monoclinic Ba2As2O5 (space group P21/c); SevenNet-l3i5 (machine-learned potential); lowest optical-branch frequency at the BZ center (negative for an imaginary mode): 39.42 cm⁻¹
Pb5CdSe6 (space group C2/m); SevenNet-0 (machine-learned potential); lowest optical-branch frequency at the BZ center (negative for an imaginary mode): 31.24 cm⁻¹
trigonal HfSiGe2 (space group P3m1); PET-MAD-S 1.6 (machine-learned potential); lowest optical-branch frequency at the BZ center (negative for an imaginary mode): -29.72 cm⁻¹
rhombohedral Ga4C (space group R-3m); MACE-MPA-0 (machine-learned potential); lowest optical-branch frequency at the BZ center (negative for an imaginary mode): 20.13 cm⁻¹
orthorhombic Fe2Co3Pt (space group Cmmm); DFT-PBE; lowest optical-branch frequency at the BZ center (negative for an imaginary mode): -46.86 cm⁻¹
perovskite CsCdF3, under uniaxial strain of -1% in the [110] direction; PET-MAD-S 1.6+D3(BJ) (machine-learned potential); lowest optical-branch frequency at the BZ center (negative for an imaginary mode): 82.25 cm⁻¹
NbBGe2 (space group P3m1); DFT-r2SCAN; lowest optical-branch frequency at the BZ center (negative for an imaginary mode): 133.0 cm⁻¹
KNbO3 (space group Pm-3m), +3% biaxial strain in the (001) plane, other dimensions held; PET-MAD-S 1.6+D3(BJ) (machine-learned potential); lowest optical-branch frequency at the BZ center (negative for an imaginary mode): -311.5 cm⁻¹
ScInN2 (space group R-3m), +2% biaxial strain in the (0001) plane, other dimensions held; DFT-PBE; lowest optical-branch frequency at the BZ center (negative for an imaginary mode): 109.5 cm⁻¹; mean high-frequency relative permittivity: 9.638
PtCu5Al2 (space group R-3m); EAM (force field); lowest optical-branch frequency at the BZ center (negative for an imaginary mode): 68.34 cm⁻¹
hexagonal SrAuAs (space group P63/mmc), (10-10)-plane biaxial strain: +3%; vdW-DF-C09; lowest optical-branch frequency at the BZ center (negative for an imaginary mode): 45.04 cm⁻¹
cubic SrTiO3, (001)-plane biaxial strain: -1.6%; DFT-PBE; lowest optical-branch frequency at the BZ center (negative for an imaginary mode): -179.6 cm⁻¹; mean high-frequency relative permittivity: 6.308; vs measured: unstrained SrTiO3 (Pm-3m): electronic permittivity = 6.2 (from n squared)
Mg2Hg3S4Se (space group R3m); SevenNet-0 (machine-learned potential); lowest optical-branch frequency at the BZ center (negative for an imaginary mode): 20.29 cm⁻¹
trigonal Hg8SSe4Te3 (space group P3m1); Stillinger-Weber (force field); lowest optical-branch frequency at the BZ center (negative for an imaginary mode): 15.46 cm⁻¹
trigonal PtS2 (space group P-3m1), (0001)-plane biaxial strain: +1%; MACE-MPA-0+D3(BJ) (machine-learned potential); lowest optical-branch frequency at the BZ center (negative for an imaginary mode): 273.9 cm⁻¹
rutile IrO2, under uniaxial strain of +1% in the [001] direction; PET-OMAD-S (machine-learned potential); lowest optical-branch frequency at the BZ center (negative for an imaginary mode): 168.1 cm⁻¹
monoclinic NbVO5 (space group Cm); DFT-PBEsol; lowest optical-branch frequency at the BZ center (negative for an imaginary mode): 80.70 cm⁻¹; mean high-frequency relative permittivity: 5.787; directionally averaged long-wavelength refractive index: 2.406
tetragonal Li6S2ClI (space group P4/mmm); MACE-MPA-0 (machine-learned potential); lowest optical-branch frequency at the BZ center (negative for an imaginary mode): -150.5 cm⁻¹
Al4Se3S (space group P3m1), -1% uniaxial strain along [11-20]; PBE+D3(BJ); lowest optical-branch frequency at the BZ center (negative for an imaginary mode): 20.80 cm⁻¹; mean high-frequency relative permittivity: 6.582
tetragonal Sr4As2O (space group I4/mmm); DFT-PBEsol; lowest optical-branch frequency at the BZ center (negative for an imaginary mode): 20.70 cm⁻¹
anatase TiO2, under uniaxial strain of +2.4% in the [001] direction; Buckingham (force field); lowest optical-branch frequency at the BZ center (negative for an imaginary mode): 220.8 cm⁻¹
rhombohedral InAlO3 (space group R3m), under uniaxial strain of +0.8% in the [0001] direction; SevenNet-l3i5+D3(BJ) (machine-learned potential); lowest optical-branch frequency at the BZ center (negative for an imaginary mode): 173.4 cm⁻¹
hexagonal WMoS2Te2 (space group P-6m2); optB88-vdW; lowest optical-branch frequency at the BZ center (negative for an imaginary mode): 27.32 cm⁻¹
orthorhombic As2Se5 (space group Fdd2); rev-vdW-DF2 (remark: doubtful: it relaxed to a cell whose proportions differ from the given one's by over 8%); lowest optical-branch frequency at the BZ center (negative for an imaginary mode): 13.68 cm⁻¹
Ga3AlAs3Bi (space group Pm); GFN1-xTB (tight binding); lowest optical-branch frequency at the BZ center (negative for an imaginary mode): -26.93 cm⁻¹
Sn3SeTe2 (space group P-3m1), +2.4% biaxial strain in the (0001) plane; DFT-PBEsol; lowest optical-branch frequency at the BZ center (negative for an imaginary mode): -30.87 cm⁻¹
hexagonal Cd2BiCl (space group P-6m2); PET-OMat-S (machine-learned potential); lowest optical-branch frequency at the BZ center (negative for an imaginary mode): -34.40 cm⁻¹
trigonal Hf2SSe3 (space group P3m1), (0001)-plane biaxial strain: -1.5%; PBE+D3(BJ); lowest optical-branch frequency at the BZ center (negative for an imaginary mode): 24.27 cm⁻¹
rhombohedral BiSbSe3 (space group R3m); PBE+D4; lowest optical-branch frequency at the BZ center (negative for an imaginary mode): 51.40 cm⁻¹
rhombohedral Mg2GaIn3O8 (space group R-3m); MACE-MPA-0 (machine-learned potential); lowest optical-branch frequency at the BZ center (negative for an imaginary mode): 78.12 cm⁻¹
rhombohedral NiAg (space group R-3m); MACE-MPA-0 (machine-learned potential); lowest optical-branch frequency at the BZ center (negative for an imaginary mode): 95.80 cm⁻¹
orthorhombic RhAl7 (space group Pmmm); MACE-MPA-0 (machine-learned potential); lowest optical-branch frequency at the BZ center (negative for an imaginary mode): 77.98 cm⁻¹